With RPBE, we obtain for S trapped at a vacancy in cubic Ni (space group No. 225) (ferromagnetic phase) (remark: not checked against measurements) a log₁₀(N_vac/N_host) for a trapped S fraction of 0.5 at T = 100 °C of -37.7, a log₁₀(N_vac/N_host) for a trapped S fraction of 0.5 at T = 400 °C of -22.0 and a log₁₀(N_vac/N_host) for a trapped S fraction of 0.5 at T = 800 °C of -14.7.